crystal & space group & system & method & remark & result & experiment \\
\hline
YPdAs & - & (100) film, about 14 Å thick (on the ordered crystal's own axes), with Sc for the outermost Y & PBEsol & - & mean distance to the nearest neighbour 2.644 Å; height between the outermost atoms 12.54 Å; distance from a replaced site to the nearest atom of the rest of the film 2.555 Å & - \\
Cs2TeO2F4(010) surface & #12 & film 6.3 angstroms in thickness & HSE06 & - & mean distance to the nearest neighbour 2.113 Å; distance between the film's outermost nuclei 5.056 Å; shortest distance between two atoms 1.800 Å & - \\
Pb3Sn2SeTe4 & Imm2 & (100) surface, 8.9 Å film & HSE06 & - & ionization energy 4.66 eV & - \\
Sn3Ge7Si2 & #8 & - & PBEsol & doubtful: the average over energy may be far from the value at the Fermi level itself, and can even change the other way & density of states within about 0.4 eV of the Fermi level 0.068 states/eV per atom & - \\
B1 MgSe & - & - & PET-OMat-S (machine-learned potential) & - & shear modulus (Hill average) 41.99 GPa; Young's modulus (Hill average) 103.0 GPa; Poisson's ratio (Hill average) 0.227; longitudinal speed of sound in a polycrystal 5.381 km/s; transverse speed of sound in a polycrystal 3.198 km/s; elastic Debye temperature 382.8 K & - \\
Mo2TiSe2Te4 & #156 & point defect Br_Te (site 2 of 4), 1/16 substitution & LDA & doubtful & net spin moment of the cell 0.002 μB; largest spin moment on one atom 0.000 μB & - \\
CuAg8 & #2 & - & PBEsol & - & density of states within about 0.2 eV of the Fermi level 0.253 states/eV per atom & - \\
Cu3MgCa2As4 & #21 & point defect Co_Cu (4-fold site), 1/9 substitution & r²SCAN & doubtful: the run may have ended in a false, metastable or unconverged electronic or spin state & substitution energy 0.73 eV & - \\
Zr2MoRh & Fm-3m & neutral Mo-on-Rh antisite, 32-atom cell, from the pure elements & LAK & doubtful: it includes the strain energy of another functional's geometry & formation energy 2.58 eV & - \\
Pd2P2O7 & #15 & point defect Au_Pd (site 2 of 2), 1/8 substitution & HISS & - & calculated widest gap near the Fermi level 3.441 eV; calculated gap between filled and empty levels 3.441 eV; net spin moment of the cell 1 μB; largest spin moment on one atom 0.650 μB & - \\
Nb3B4(010) surface & #71 & film 8.2 angstroms in thickness & PBEsol & - & work function 4.42 eV & Nb3B4 (Immm): work function 3.88 eV (extrapolated to 0 K from linear high-temperature dependence) \\
Hf2S & #194 & - & OFR2 & - & density of states within about 0.4 eV of the Fermi level 0.461 states/eV per atom & - \\
2H-SnS2 & P-3m1 & Mn substituting for Sn, 1 in 9 & r²SCAN+rVV10 & - & substitution energy -0.48 eV & - \\
Pt6Y2P(10-11) surface & #166 & film 14.0 angstroms in thickness & N12 & - & density of states within about 0.2 eV of the Fermi level 0.383 states/eV per atom & - \\
VNb2CN2 & #156 & point defect S_C (6-fold site), 1/8 substitution & optB88-vdW & - & density of states within about 0.4 eV of the Fermi level 0.434 states/eV per atom & - \\
In3PAs2(10-10) surface & #164 & film 13.7 angstroms in thickness & MS-B86bl & - & work function 4.37 eV & - \\
NiPt2Ti3Si3(11-20) surface & #156 & film 8.1 angstroms in thickness & MS-PBEl & - & ionization energy 4.08 eV & - \\
Al2Ga4InP7 & #160 & neutral point defect Ga_P (site 4 of 7), vs. pure elements, 42 atoms/cell & r²SCAN & - & formation energy 3.00 eV & - \\
Hf3C2N & P-3m1 & (10-10) surface, 11.2 Å film & LDA & doubtful: it includes the strain energy of another functional's geometry & surface energy 4.34 J/m² & - \\
HgCd5S4Se2 & #156 & point defect Ag_Hg, 1/4 substitution & LDA & doubtful: the moment doesn't fit the electron count, so bands are partly filled on this k-mesh & calculated gap between filled and empty levels 0.000 eV & - \\
Ru5NbTi4 & #123 & - & BLYP & - & density of states within about 0.2 eV of the Fermi level 0.432 states/eV per atom & - \\
Rh2AgSe4 & I41/amd & neutral Rh-on-Ag antisite, 28-atom cell & PBEsol & - & density of states within about 0.4 eV of the Fermi level 0.499 states/eV per atom & - \\
Co5Cr2V & #139 & - & PBEsol & - & density of states within about 0.4 eV of the Fermi level 1.301 states/eV per atom & - \\
Zn3BeTe2S2 & #35 & - & r²SCAN & - & bulk modulus 65 GPa & - \\
Mg5LaAg4 & P4/mmm & (110) surface, 9.3 Å film & HSE06 & - & calculated band gap 0.00 eV & - \\
Al2Ti(010) surface & #59 & film 9.4 angstroms in thickness & PBEsol & - & surface energy 1.67 J/m² & - \\
Nb4SnC2S & P-6m2 & (11-20) surface, 4.9 Å film & HSE06 & doubtful: it includes the strain energy of another functional's geometry & surface energy 2.04 J/m² & - \\
HfGeO4 & #65 & - & LAK & doubtful: it includes the strain energy of another functional's geometry & formation energy -2.84 eV per atom & - \\
GaBa & #139 & neutral point defect V_Ba (12-fold site), 64-atom supercell, Ba-rich conditions & r²SCAN & - & formation energy 1.72 eV & - \\
Ti3Zn2Ga & Cmmm & (100) surface, 4.0 Å film & HSE06 & - & calculated band gap 0.00 eV & - \\
Ge2Sn3SiC6 & P1 & - & r²SCAN & - & volume 13.9 Å³ per atom & - \\
V2TaSi6(001) surface & #21 & film 19.2 angstroms in thickness & r²SCAN & - & calculated band gap 0.00 eV & - \\